DFT results

Ge2Sb2S5, sheet | DFT-PBE | ⟨dNN⟩ 2.699 angstrom | thickness t measured between outermost atomic centres 12.80 angstrom | a-axis lattice constant 3.888 angstrom | average nearest-neighbor distance at the 6-coordinate Sb site 2.788 angstrom
CoAg (#156), -1.5% biaxial strain in the (0001) plane, other dimensions held | DFT-PBEsol | ⟨dNN⟩ 2.500 angstrom | shortest Ag–neighbor distance in the first coordination shell 2.641 angstrom | distance from Ag to its farthest first-shell neighbor 2.914 angstrom
FeCoPt (#107), on the lattice of FeCoNi | DFT-PBE | ⟨dNN⟩ 2.439 angstrom | average nearest-neighbor distance at the 12-coordinate Pt site 2.552 angstrom
Sc3In3AlN7 (#8), +3% biaxial strain in the (001) plane, other dimensions held | DFT-r2SCAN | ⟨dNN⟩ 2.241 angstrom | shortest Al–neighbor distance in the first coordination shell 2.137 angstrom | distance from Al to its farthest first-shell neighbor 2.248 angstrom
FeCr2S2Se2 (#12), +1.6% biaxial strain in the (001) plane, other dimensions held | DFT-PBE | ⟨dNN⟩ 2.462 angstrom | shortest Se–neighbor distance in the first coordination shell 2.489 angstrom | distance from Se to its farthest first-shell neighbor 2.546 angstrom
4Hb-TaS2, on the lattice of TaSe2 | PBE+D3(BJ) | ⟨dNN⟩ 2.496 angstrom | average nearest-neighbor distance at the 3-coordinate S site 2.496 angstrom
Hf3SnS8, sheet | DFT-PBEsol | ⟨dNN⟩ 2.543 angstrom | thickness t measured between outermost atomic centres 2.927 angstrom | a-axis lattice constant 7.240 angstrom | average nearest-neighbor distance at the 6-coordinate Hf site 2.541 angstrom
GeBi2Sb2Te7 (#156), +1.5% shear strain between [1-100] and [0001] | rev-vdW-DF2 | ⟨dNN⟩ 3.045 angstrom | shortest Ge–neighbor distance in the first coordination shell 2.990 angstrom | distance from Ge to its farthest first-shell neighbor 3.019 angstrom
LiZnGa2 (#10), on the lattice of LiCdGa2 | DFT-r2SCAN (remark: doubtful) | ⟨dNN⟩ 2.825 angstrom
ZrMo2O8 (C2/c), +2% uniaxial strain along [100], other dimensions held | DFT-PBE | ⟨dNN⟩ 1.846 angstrom | shortest Zr–neighbor distance in the first coordination shell 2.155 angstrom | distance from Zr to its farthest first-shell neighbor 2.405 angstrom
ZnLa2O4 (#139), +1.12% shear strain between [110] and [001] | DFT-PBEsol | ⟨dNN⟩ 2.134 angstrom | shortest La–neighbor distance in the first coordination shell 2.275 angstrom | distance from La to its farthest first-shell neighbor 2.275 angstrom
corundum-type Ga2O3, +2.4% uniaxial strain along [11-20], other dimensions held | DFT-PBEsol | ⟨dNN⟩ 1.941 angstrom | shortest O–neighbor distance in the first coordination shell 1.938 angstrom | distance from O to its farthest first-shell neighbor 2.114 angstrom
MnFe4Pd2Ni3 (#99), +2.25% uniaxial strain along [100], other dimensions held | DFT-PBE | ⟨dNN⟩ 2.570 angstrom | shortest Fe–neighbor distance in the first coordination shell 2.524 angstrom | distance from Fe to its farthest first-shell neighbor 2.706 angstrom
GeSi3O8 (Pmmm), +2.25% shear strain between [001] and [100] | DFT-PBEsol | ⟨dNN⟩ 1.780 angstrom | shortest O–neighbor distance in the first coordination shell 1.757 angstrom | distance from O to its farthest first-shell neighbor 1.892 angstrom
ZrWN2 (#187), +3% uniaxial strain along [0001], other dimensions held | DFT-PBE | ⟨dNN⟩ 2.214 angstrom | shortest W–neighbor distance in the first coordination shell 2.152 angstrom | distance from W to its farthest first-shell neighbor 2.152 angstrom
NbSnS4, sheet | DFT-PBE | ⟨dNN⟩ 2.516 angstrom | thickness t measured between outermost atomic centres 3.188 angstrom | a-axis lattice constant 3.509 angstrom | cell length b 6.207 angstrom | average nearest-neighbor distance at the 6-coordinate Sn site 2.679 angstrom